1. F on N's site in a stack of monoclinic HfO2(010) between TiN(001) electrodes with 7.5 more O per nm², topmost electrode plane facing the oxide at interface 1, 5 Ti ligands, Ns = 9.4×10¹³ cm⁻²: DFT-r2SCAN (remark: one site in one model; includes a wider rearrangement of the stack; not checked against measurements) formation energy at the Fermi energy of the electrode, using F2 and N2 molecules as chemical potential references -3.77 eV
2. N_O in a-HfO2 between platinum electrodes with (111) surfaces, in a-HfO2, 8.9 Å from the outermost atomic plane of the electrode at interface 1, coordinated by 4 Hf, 9.9×10¹³ cm⁻²: DFT-HSE06 (remark: one site in one model; includes a wider rearrangement of the stack; includes a false magnetism of the electrode; far spins add noise; not checked against measurements) formation energy at the Fermi energy of the electrode, using N2 and O2 molecules as chemical potential references 4.66 eV